Formula  Symmetry  Case  Functional  Remark  Result
InMe3 adsorbed on bare α-Al2O3(0001)  -  coverage 0.73 per nm², reacted: split into InCH3 (on O) and 2 × CH3 (on Al), 2 In-C bonds opened  RPBE-D3//r2SCAN+rVV10  not checked against measurements; other products may be lower  adsorption energy of the reacted state relative to the gas-phase molecule (negative if exothermic) -2.72 eV
perovskite compound SrTiO3  -  (110) film clamped to the lattice of SrVO3, space group Imm2, pseudocubic axes a ≤ b  PBEsol  not checked against measurements; functionals disagree on whether it's polar; omits the quantum motion that keeps real SrTiO3 non-polar  site-averaged Ti polar displacement δ_a 0.035 Å; mean polar displacement Δ_Ti along b 0.035 Å; avg. Ti polar shift ∥ c 0.000 Å
an isolated pair of neutral La and Os atoms  -  lowest electronic state found, relative to the separate atoms  scalar-relativistic ωB97M-V  not checked against measurements  interatomic potential at 0.4 Å 8947.2 eV; interatomic potential at 0.45 Å 6222.6 eV; interatomic potential at 0.5 Å 4478.4 eV; interatomic potential at 0.6 Å 2464.1 eV; interatomic potential at 0.7 Å 1409.2 eV; interatomic potential at 0.8 Å 837.3 eV
Al(acac)(CH3)2 adsorbed on Al-terminated RuAl(100)  -  acac: acetylacetonate  r2SCAN+rVV10//rev-vdW-DF2  the same calculation in rev-vdW-DF2 missed its lab check  E_ads (negative if bound) -2.65 eV; ΔE_form (ref. Al(s), CH4(g), H2O(g), H2(g)) 2.72 eV
Ce-doped m-Hf0.5Zr0.5O2 (P21/c), 12.5 cat% Ce  -  relaxed lattice parameters and positions (zero stress), one Hf14Zr14Ce4O64 SQS, no configurational averaging  LDA  not checked against measurements  energy above the polar orthorhombic phase (Pca2_1) -14.6 meV per formula unit
a-GaZnO (Ga:Zn = 1:5)  -  O atom (bonded to 4 Zn; 3.16 Å from the defect) at an O vacancy (charge 0; the missing O was bonded to 1 Ga and 2 Zn; nearest metals Ga at 1.6 Å, Zn at 1.6 Å, Zn at 1.7 Å, Zn at 3.2 Å and Ga at 3.3 Å)  HSE06 on r2SCAN geometries  such values missed their lab check; a learned potential made the glass  ¹⁷O quadrupolar coupling constant C_Q 2.99 MHz
hexagonal tungsten carbide (WC)  P-6m2, #187  unsupported Ø 0.87 nm nanowire with [0001] axial orientation, made, 16 atoms per unit cell, composition W8C8  r2SCAN  -  N_broken/N_bulk for bonds no longer than 2.64 Å in the ideal cut 21 %; proportion of under-coordinated atoms in the unrelaxed, as-cut geometry 62 %
amorphous In-Ga-Zn oxide (In:Ga:Zn = 1:1:4)  -  O atom (bonded to 1 In and 3 Zn; 3.80 Å from the defect) at an O vacancy holding two H (charge +2; as one H on metal and a hydroxyl; the missing O was bonded to 4 Zn; nearest metals Zn at 2.0 Å, Zn at 2.3 Å, Zn at 2.3 Å, Zn at 2.3 Å and Zn at 3.5 Å)  HSE06 on r2SCAN geometries  such values missed their lab check; a learned potential made the glass  ¹⁷O quadrupolar coupling constant C_Q -2.59 MHz